First-principles data

Task: estimate the rev-vdW-DF2 result for a neutral Se-on-Sb antisite defect (site 3 of 3) in InSb3SeTe5 (No. 160) (40-site supercell, all Δμ = 0 relative to the elemental phases) (remark: doubtful: it includes the strain energy of another functional's geometry).
Answer: energy of formation 1.0 eV